| crystal | case | functional | remark | result |
|---|---|---|---|---|
| low-quartz SiO2 (0001) surface capped with F at 9.7 atoms per nm² | etch step (*O)SiF3 + HF(g) + H2O(g) → *OH + H2O(g) + SiF4(g) (HF breaking the last Si-O back bond, with H2O as the proton's relay; once the site has reacted with 1 HF), computational cell spanning 1.44 nm² in the surface plane | rev-vdW-DF2//r2SCAN+rVV10 | r2SCAN+rVV10 missed its lab check on barriers; a higher saddle may lie on the way; the saddle covers only a later part of the step | reaction barrier measured from the adsorbed initial state 0.99 eV; TS energy relative to isolated reactants 0.27 eV; overall activation energy (maximum energy rise from any state to any later state, desorption included) 0.99 eV |
| clean Mo(110) surface | reaction SiMe2(NMe2)2 → C6H17N2Si* + H* (by C-H scission; SiMe2(NMe2)2 = bis(dimethylamino)dimethylsilane), cell footprint 1.12 nm² | optB88-vdW//r2SCAN+rVV10 | r2SCAN+rVV10 missed its lab check on barriers; crowded by its periodic images | energy barrier with respect to the adsorbed state 0.23 eV |
| amorphous HfO2 slab with an areal density of 6.7 OH per nm² | etch step HF(g) → F (on 1 Hf) + H (on 1 O) (HF splitting its H-F bond, starting over Hf and O), simulation cell with a 1.19 nm² cross-section parallel to the surface | RPBE//r2SCAN+rVV10 | not checked against measurements; one patch of a glass that a learned potential made | reaction barrier with respect to the adsorbed reactant 0.46 eV; transition state energy with respect to the separated reactants -0.09 eV; reverse activation barrier, E_a,rev 0.23 eV |
| bare Si(001)-2×1 surface | reaction AsH2C(CH3)3(g) → AsHC(CH3)3* + H* (dissociative adsorption) at the two atoms of one dimer (bare Si and bare Si), cell cross-section 2.36 nm² parallel to the surface | r2SCAN+rVV10 | this method missed its lab check on barriers | activation energy with respect to the adsorbed reactant 0.55 eV; E_TS relative to separated reactants -0.95 eV; barrier for the reverse reaction 1.69 eV |
| non-crystalline Ta2O5 | reaction Ta-O + H2O → Ta-OH + H-O of one molecule with one Ta-O bond, for one representative 1.81 Å Ta–O bond, attacked Ta coordinated by 5 O, leaving O by 2 Ta, Ta–O–Ta angle 141° | r2SCAN+rVV10 | barely checked against measurements; a learned potential made the glass; other bonds change too; probably about 0.2 eV too low, to judge by coupled cluster on molecules; the search is unsure in glasses with a metal; includes the molecule's move from another atom, where it may react more easily; the attacked bond doesn't fully break | activation energy E_a from the lowest-energy pre-reaction state at the bond 1.27 eV |
| TiN(111), with a full layer of O in the places of the next N, and H on one O in three | reaction O-H* + butanal → O-(butanal·H)*, 0.93 nm² cell | RPBE//r2SCAN+rVV10 | r2SCAN+rVV10 missed its lab check on barriers | energy barrier with respect to the adsorbed state 0.62 eV; E_TS relative to the separated reactants 0.72 eV |
| bare cubic TaN(100), distorted | etch step *NH + HCl(g) → Cl (on 1 Ta) + *NH-H (HCl splitting its H-Cl bond; once the site has reacted with 1 HCl), simulation cell with a 1.54 nm² cross-section parallel to the surface | rev-vdW-DF2//r2SCAN+rVV10 | not checked against measurements; a barrierless path may exist; its electronic state is in doubt; the ideal slab's distortion is peculiar to this cell | reaction barrier with respect to the adsorbed reactant 0.28 eV; transition state energy with respect to the separated reactants 0.01 eV; reverse activation barrier, E_a,rev 2.15 eV; overall barrier (largest rise from any state to a later one) 0.28 eV |
| α-AlF3(01-12) at its sixfold site | ligand transfer F* + HCl → Cl* + HF, which hands Cl to a top Al atom (originally bonded to 6 F), 1.92 nm² cell | ωB97M-V//r2SCAN+rVV10 | r2SCAN+rVV10 missed its lab check on barriers; a higher saddle may lie on the way; a lower path may exist; the barrier may be largely the molecule's release from another site; the saddle may be that of another motion | reaction barrier with respect to the adsorbed reactant 1.27 eV; transition state energy with respect to the separated reactants 0.31 eV; backward barrier from the adsorbed product state 1.32 eV; overall energy barrier, desorption included (largest energy rise from any state to any later state) 1.32 eV |